Y$_{10}$Ge$_{3}$Sb$_{3}$ in P$\bar{6}$2m, #189, (10$\bar{1}$1) facet, terminated by half a layer of Y over Sb
functional: r2SCAN
work function Φ: 3.1 eV

Ti$_{2}$P in P$\bar{6}$2m, #189, (0001) facet, terminated by Ti$_{3}$P$_{2}$ over Ti$_{3}$P
functional: r2SCAN
work function Φ: 3.8 eV